Calculated properties

1. BaPtCuBi2 [#11]: r²SCAN+rVV10 occupation n_5p per Ba atom 6.0, centre of gravity of the occupied Ba 5p states with respect to the Fermi energy -13.72 eV, occupation n_5d per Pt atom 9.2, centre of gravity of the occupied Pt 5d states with respect to the Fermi energy -3.22 eV, occupation n_3d per Cu atom 9.8, centre of gravity of the occupied Cu 3d states with respect to the Fermi energy -2.75 eV
2. Zr3Br4Cl2 [#156]: r²SCAN+rVV10 occupation n_4d per Zr atom 2.9, occupied Zr 4d band centre relative to the VBM -2.77 eV, occupation n_4p per Br atom 5.2, occupied Br 4p band centre relative to the VBM -5.32 eV, occupation n_3p per Cl atom 5.3, occupied Cl 3p band centre relative to the VBM -6.24 eV
3. BaNiIn [#11]: r²SCAN+rVV10 occupation n_5p per In atom 2.7, centre of gravity of the occupied In 5p states with respect to the Fermi energy -2.07 eV
4. NdAuSn [#194]: r²SCAN occupation n_5p per Sn atom 3.2, centre of gravity of the occupied Sn 5p states with respect to the Fermi energy -2.63 eV